Computed values

Al$_{6}$Fe$_{6}$Y (space group Immm, no. 71) by r2SCAN -> occupation n_4d per Y atom 2.5, barycentre of the filled part of the Y 4d band referenced to the Fermi energy -2.45 eV, occupation n_3d per Fe atom 6.8, barycentre of the filled part of the Fe 3d band referenced to the Fermi energy -2.39 eV, occupation n_3p per Al atom 2.4, barycentre of the filled part of the Al 3p band referenced to the Fermi energy -3.41 eV